Calculated properties

Calculations on an O vacancy holding one H in amorphous InGaZnO4 of low density (5.53 g/cm³) (Fermi level at the conduction band minimum, against ½O2 and ½H2) with HSE06 (relaxed in HSE06) (remark: a learned potential made the glass; not checked against measurements; some of its traps are shallow in r2SCAN, and may ionise in a larger cell) yield a standard deviation over sites of the formation energy (charge -1) of 0.47 eV. Calculations on the F dopant at the O site of amorphous In-Zn-O with cation ratio In:Zn = 1:5 (Fermi level at the conduction-band minimum, relative to ½F2 and ½O2) with DD-PBE0 (remark: a learned potential made the glass; not checked against measurements) yield a standard deviation over sites of the formation energy (charge +1) of 0.34 eV. With HISS, we obtain for an H at an O vacancy site in amorphous In Zn oxide with In and Zn in the atomic ratio 1:1 (Fermi level at the conduction-band minimum, relative to ½O2 and ½H2) (remark: a learned potential made the glass; not checked against measurements) a standard deviation over sites of the formation energy (charge +1) of 0.31 eV. Calculations on the V_O-2H complex in a-InGaZnO with In:Ga:Zn = 1:1:4 (Fermi level at the conduction-band minimum, relative to ½O2 and ½H2) with DFT-r2SCAN (remark: a learned potential made the glass; not checked against measurements) yield a standard deviation over sites of the formation energy (charge +2) of 0.31 eV and a standard deviation over sites of the formation energy (charge 0) of 0.42 eV. Calculations on F_O in amorphous In-Ga-Zn-O (In:Ga:Zn = 2:3:1) (Fermi level at the conduction-band minimum, relative to ½F2 and ½O2) with DFT-HSE06 (remark: a learned potential made the glass; not checked against measurements; some of its traps are shallow in r2SCAN, and may ionise in a larger cell) yield a standard deviation over sites of the formation energy (charge -1) of 0.70 eV. With HISS, we obtain for the Cl dopant at the O site of amorphous In-Ga-O with cation ratio In:Ga = 1:1 (Fermi level at the conduction-band minimum, relative to ½Cl2 and ½O2) (remark: a learned potential made the glass; not checked against measurements; some of its traps are shallow in r2SCAN, and may ionise in a larger cell) a standard deviation over sites of the formation energy (charge -1) of 0.64 eV. With HSE06 (relaxed in HSE06), we obtain for O-vacancy defect in an a-Ga-Zn-O film composition of Ga:Zn = 1:2 (atomic) (E_F at the CBM, referenced to ½O2) (remark: a learned potential made the glass; not checked against measurements) a standard deviation over sites of the formation energy (charge +2) of 0.54 eV and a standard deviation over sites of the formation energy (charge 0) of 0.32 eV. Calculations on an O vacancy in amorphous In-Ga-Zn oxide (In:Ga:Zn = 1:3:2) (Fermi level at the conduction band minimum, against ½O2) with DFT-HSE06 (remark: a learned potential made the glass; not checked against measurements) yield a standard deviation over sites of the formation energy (charge +2) of 0.64 eV and a standard deviation over sites of the formation energy (charge 0) of 0.38 eV. Calculations on the F dopant at the O site of amorphous In-Ga-O with cation ratio In:Ga = 2:1 (Fermi level at the conduction-band minimum, relative to ½F2 and ½O2) with HISS (remark: a learned potential made the glass; not checked against measurements) yield a standard deviation over sites of the formation energy (charge +1) of 0.39 eV. Calculations on the F dopant at the O site of amorphous In-Zn-O with cation ratio In:Zn = 1:2 (Fermi level at the conduction-band minimum, relative to ½F2 and ½O2) with DFT-HSE06 (remark: a learned potential made the glass; not checked against measurements; the sites that gave a value needn't be typical; some sites trap no further electrons; some of its traps are shallow in r2SCAN, and may ionise in a larger cell) yield a standard deviation over sites of the formation energy (charge -1) of 0.61 eV. With HSE06 (relaxed in HSE06), we obtain for interstitial oxygen in amorphous indium gallium zinc oxide (In:Ga:Zn = 5:1:6) (E_F at the CBM, referenced to ½O2) (remark: a learned potential made the glass; not checked against measurements, and a related check on crystals missed) a standard deviation over sites of the formation energy (charge 0) of 0.29 eV, a standard deviation over sites of the formation energy (charge -1) of 0.27 eV and a standard deviation over sites of the formation energy (charge -2) of 0.33 eV. Calculations on interstitial F in amorphous In-Ga-Zn oxide (In:Ga:Zn = 1:2:1) (Fermi level at the conduction band minimum, against ½F2) with DD-PBE0 (remark: a learned potential made the glass; not checked against measurements) yield a standard deviation over sites of the formation energy (charge -1) of 0.20 eV. Calculations on interstitial hydrogen in amorphous indium gallium zinc oxide (In:Ga:Zn = 1:1:2) (E_F at the CBM, referenced to ½H2) with HSE06 (relaxed in HSE06) (remark: a learned potential made the glass; not checked against measurements; some of its traps are shallow in r2SCAN, and may ionise in a larger cell) yield a standard deviation over sites of the formation energy (charge -1) of 0.39 eV. With DD-PBE0, we obtain for an O vacancy filled by one H in amorphous Ga2O3 (Fermi level at the conduction-band minimum, relative to ½O2 and ½H2) (remark: a learned potential made the glass; not checked against measurements) a standard deviation over sites of the formation energy (charge +1) of 0.43 eV and a standard deviation over sites of the formation energy (charge -1) of 0.40 eV. Calculations on the Cl dopant at the O site of amorphous In-Ga-O with cation ratio In:Ga = 3:1 (Fermi level at the conduction-band minimum, relative to ½Cl2 and ½O2) with DFT-HSE06 (remark: a learned potential made the glass; not checked against measurements; the sites that gave a value needn't be typical; some sites trap no further electrons; some of its traps are shallow in r2SCAN, and may ionise in a larger cell) yield a standard deviation over sites of the formation energy (charge -1) of 0.87 eV. With DD-PBE0, we obtain for interstitial H in non-crystalline Ga-Zn oxide of metal ratio Ga:Zn = 1:5 (E_F at the CBM, referenced to ½H2) (remark: a learned potential made the glass; not checked against measurements) a standard deviation over sites of the formation energy (charge +1) of 0.28 eV and a standard deviation over sites of the formation energy (charge -1, counting only the hydride at -1) of 0.32 eV. Calculations on Cl_O in amorphous In-Ga-Zn-O (In:Ga:Zn = 4:2:3) (Fermi level at the conduction-band minimum, relative to ½Cl2 and ½O2) with HISS (remark: a learned potential made the glass; not checked against measurements; some of its traps are shallow in r2SCAN, and may ionise in a larger cell) yield a standard deviation over sites of the formation energy (charge -1) of 0.61 eV. Calculations on an O vacancy holding one H in amorphous In-Ga-Zn oxide (In:Ga:Zn = 4:1:1) (Fermi level at the conduction band minimum, against ½O2 and ½H2) with HISS (remark: a learned potential made the glass; not checked against measurements) yield a standard deviation over sites of the formation energy (charge +1) of 0.36 eV. With DD-PBE0, we obtain for the V_O-2H complex in a-InGaZnO with In:Ga:Zn = 5:1:3 (Fermi level at the conduction-band minimum, relative to ½O2 and ½H2) (remark: a learned potential made the glass; not checked against measurements) a standard deviation over sites of the formation energy (charge +2) of 0.33 eV and a standard deviation over sites of the formation energy (charge 0) of 0.59 eV. Calculations on an O vacancy holding one H in amorphous In-Ga-Zn oxide (In:Ga:Zn = 1:3:6) (Fermi level at the conduction band minimum, against ½O2 and ½H2) with DFT-HSE06 (remark: a learned potential made the glass; not checked against measurements) yield a standard deviation over sites of the formation energy (charge +1) of 0.35 eV. Calculations on interstitial H in amorphous In-Ga-Zn oxide (In:Ga:Zn = 10:1:1) (Fermi level at the conduction band minimum, against ½H2) with DFT-HSE06 (remark: a learned potential made the glass; not checked against measurements; some of its traps are shallow in r2SCAN, and may ionise in a larger cell) yield a standard deviation over sites of the formation energy (charge -1) of 0.53 eV. With HISS, we obtain for N on O's site in amorphous In-Ga oxide (In:Ga = 1:2) (Fermi level at the conduction band minimum, against ½N2 and ½O2) (remark: a learned potential made the glass; not checked against measurements, and a related check on crystals missed; a single hole may be bound too weakly) a standard deviation over sites of the formation energy (charge 0) of 0.38 eV. With HISS, we obtain for interstitial O in non-crystalline In-Ga oxide of metal ratio In:Ga = 1:5 (E_F at the CBM, referenced to ½O2) (remark: a learned potential made the glass; not checked against measurements, and a related check on crystals missed) a standard deviation over sites of the formation energy (charge 0) of 0.15 eV and a standard deviation over sites of the formation energy (charge -2) of 0.48 eV. With HSE06 (relaxed in HSE06), we obtain for interstitial H in non-crystalline Ga-Zn oxide of metal ratio Ga:Zn = 5:1 (E_F at the CBM, referenced to ½H2) (remark: a learned potential made the glass; not checked against measurements) a standard deviation over sites of the formation energy (charge +1) of 0.22 eV and a standard deviation over sites of the formation energy (charge -1, counting only the hydride at -1) of 0.31 eV.